* barium manganese arsenide [I4/mmm, No. 139], AFM stacking of FM (110) layers: AM05 (remark: doubtful: it includes the strain energy of another functional's geometry) energy difference ΔE with respect to the ferromagnetically initialised state -27.97 meV per Mn atom